compound & symmetry & case & theory & remark & VBM depth below vacuum [eV] \\
\hline
monoclinic InGaBP3 (010) surface & Cm & 3.7 Å film & DFT (r2SCAN) & - & 5.65 \\
CdHg4S2Se3 & I-4m2 & (100) surface, 6.4 Å film & DFT (r2SCAN) & - & 5.49 \\
monoclinic ordered In0.5Al0.5Se (010) surface & Cc & 4.3 Å film & hybrid DFT (HSE06) & - & 5.43 \\
monoclinic CsZnInP2 (010) surface & C2/m & 6.2 Å film & DFT-LDA & - & 3.76 \\
Pb3SnSe4 & C2/m & (010) surface, 4.3 Å film & hybrid DFT (HSE06) & - & 5.05 \\
orthorhombic ordered In0.6Ga0.4P (100) surface & Imm2 & 8.0 Å film & TASK & - & 5.53 \\
trigonal WAlN2 (11-20) surface & P3m1 & 4.5 Å film & optB88-vdW & - & 3.93 \\
Ga5PAs3Sb & Cm & (010) surface, 4.0 Å film & DFT (r2SCAN) & - & 5.41 \\
cubic lithium sulfide (110) surface & - & 16.1 Å film & HSE06@PBE & - & 6.12 \\
trigonal InSnCrF6 & P3 & two-dimensional structure, 2 layers & MS1 & doubtful & 7.90 \\
tetragonal Li2InSbSe4 (100) surface & I-4m2 & 5.6 Å film & DFT (r2SCAN) & - & 5.05 \\
monoclinic SrCa5O6 (010) surface & C2/m & 15.4 Å film & hybrid DFT (HSE06) & - & 4.49 \\
cubic Rb3Bi & Fm-3m & (110) surface, 12.6 Å film & DFT (PBEsol) & - & 2.46 \\
rhombohedral InAl4As4Sb (11-20) surface & R3m & 4.1 Å film & hybrid DFT (HSE06) & - & 5.90 \\
rhombohedral CoOsF6 (11-20) surface & R-3 & 7.8 Å film & r²SCAN+rVV10 & - & 6.69 \\
rhombohedral Ag2ZrCl6 (10-11) surface & R-3 & 10.9 Å film & hybrid DFT (HSE06) & - & 7.78 \\
tetragonal Ag4TeO5 (001) surface & I4/m & 5.9 Å film & hybrid DFT (HSE06) & doubtful: this k-mesh is coarse for a metal & 5.72 \\
orthorhombic Al3P2Sb (010) surface & Imm2 & 12.1 Å film & DFT (PBEsol) & - & 4.73 \\
rhombohedral boron monoselenide & R3m & two-dimensional structure, 2 layers & HISS & - & 6.35 \\
monoclinic AgInZrTe3 (010) surface & P21/m & 8.2 Å film & hybrid DFT (HSE06) & - & 5.25 \\
tetragonal LaRh2B2N (100) surface & I4/mmm & 3.9 Å film & r²SCAN+rVV10 & - & 4.04 \\
monoclinic ordered SnS1.5Se0.5 & Cm & two-dimensional structure, 1 layer & DFT (r2SCAN) & doubtful & 6.75 \\
monoclinic Cd2HgTe3 (010) surface & Cc & 20.7 Å film & HISS & - & 5.85 \\
MgBe2N2 & P-3m1 & (10-11) surface, 6.8 Å film & r²SCAN+D3(BJ)-ATM & - & 4.24 \\